Simulation summary

r2SCAN gives MgZnS2 (#26) (remark: signs depend on the cell's orientation) an ions' part of the Pockels coefficient (r33) of 0.28 pm/V, an ions' part of the Pockels coefficient (r42) of -0.06 pm/V, an ions' part of the Pockels coefficient (r13) of -0.02 pm/V, an ions' part of the Pockels coefficient (r23) of -0.14 pm/V and an ions' part of the Pockels coefficient (r51) of -0.08 pm/V.
r2SCAN and r2SCAN+rVV10 gives ZnIn2Te3S (#1) (remark: signs depend on the cell's orientation) an ions' part of the Pockels coefficient (r63) of -1.07 pm/V, an ions' part of the Pockels coefficient (r52) of -0.53 pm/V, an ions' part of the Pockels coefficient (r41) of -0.34 pm/V, an ions' part of the Pockels coefficient (r53) of 0.73 pm/V, an ions' part of the Pockels coefficient (r13) of 0.66 pm/V and an ions' part of the Pockels coefficient (r31) of 0.03 pm/V.
r2SCAN and r2SCAN+rVV10 predicts that MgCd2ZnTe4 (I-4) (remark: signs depend on the cell's orientation) has an ions' part of the Pockels coefficient (r63) of 0.69 pm/V, an ions' part of the Pockels coefficient (r41) of 0.42 pm/V, an ions' part of the Pockels coefficient (r51) of 0.03 pm/V and an ions' part of the Pockels coefficient (r13) of 0.00 pm/V.
r2SCAN and r2SCAN+rVV10 predicts that BiIn3S4 (Cc) (remark: signs depend on the cell's orientation) has an ions' part of the Pockels coefficient (r33) of -3.82 pm/V, an ions' part of the Pockels coefficient (r11) of -1.96 pm/V, an ions' part of the Pockels coefficient (r21) of 3.94 pm/V, an ions' part of the Pockels coefficient (r13) of -3.19 pm/V, an ions' part of the Pockels coefficient (r62) of 3.58 pm/V and an ions' part of the Pockels coefficient (r23) of -4.71 pm/V.
r2SCAN gives AlPO4 (#5) (remark: signs depend on the cell's orientation) an ions' part of the Pockels coefficient (r12) of 0.06 pm/V, an ions' part of the Pockels coefficient (r32) of 0.09 pm/V, an ions' part of the Pockels coefficient (r22) of 0.00 pm/V, an ions' part of the Pockels coefficient (r61) of 0.00 pm/V, an ions' part of the Pockels coefficient (r43) of 0.01 pm/V and an ions' part of the Pockels coefficient (r41) of -0.03 pm/V.
r2SCAN gives CuSCN (P63mc) (remark: signs depend on the cell's orientation) an ions' part of the Pockels coefficient (r33) of -0.91 pm/V, an ions' part of the Pockels coefficient (r13) of 0.29 pm/V and an ions' part of the Pockels coefficient (r51) of -0.15 pm/V.
r2SCAN and r2SCAN+rVV10 predicts that BaAg2SnSe3S (#1) (remark: signs depend on the cell's orientation) has an ions' part of the Pockels coefficient (r43) of 3.18 pm/V, an ions' part of the Pockels coefficient (r11) of -2.37 pm/V, an ions' part of the Pockels coefficient (r53) of 3.06 pm/V, an ions' part of the Pockels coefficient (r22) of -1.65 pm/V, an ions' part of the Pockels coefficient (r32) of 1.09 pm/V and an ions' part of the Pockels coefficient (r23) of -1.61 pm/V.
r2SCAN and r2SCAN+rVV10 gives Ba2MgP2 (#36) (remark: signs depend on the cell's orientation) an ions' part of the Pockels coefficient (r33) of -2.75 pm/V, an ions' part of the Pockels coefficient (r42) of 1.74 pm/V, an ions' part of the Pockels coefficient (r23) of 1.67 pm/V, an ions' part of the Pockels coefficient (r13) of 0.80 pm/V and an ions' part of the Pockels coefficient (r51) of 0.58 pm/V.
r2SCAN gives Sr3GeO5 (#215) (remark: signs depend on the cell's orientation) an ions' part of the Pockels coefficient (r41) of -2.09 pm/V.
r2SCAN and r2SCAN+rVV10 predicts that TiP2Se6 (#146) (remark: signs depend on the cell's orientation) has an ions' part of the Pockels coefficient (r22) of -2.24 pm/V, an ions' part of the Pockels coefficient (r33) of -0.02 pm/V, an ions' part of the Pockels coefficient (r41) of 0.46 pm/V, an ions' part of the Pockels coefficient (r13) of 0.08 pm/V, an ions' part of the Pockels coefficient (r11) of -0.05 pm/V and an ions' part of the Pockels coefficient (r51) of 0.01 pm/V.
r2SCAN gives Sr3Ga3SbSi2O14 (P321) (remark: signs depend on the cell's orientation) an ions' part of the Pockels coefficient (r41) of 0.48 pm/V and an ions' part of the Pockels coefficient (r11) of 0.10 pm/V.
r2SCAN and r2SCAN+rVV10 predicts that BaSrMgP2 (Cmc21) (remark: signs depend on the cell's orientation) has an ions' part of the Pockels coefficient (r33) of -2.69 pm/V, an ions' part of the Pockels coefficient (r23) of 1.37 pm/V, an ions' part of the Pockels coefficient (r42) of 0.77 pm/V, an ions' part of the Pockels coefficient (r13) of 0.26 pm/V and an ions' part of the Pockels coefficient (r51) of 0.05 pm/V.